DFT results

DFT (LDA) predicts that sphalerite ZnTe ((001) in-plane biaxial strain of -2.4%) has an average electron effective mass of 0.08 m_0. In experiments on unstrained ZnTe (F-43m), the electron mass is 0.116 m_e (magneto-optical).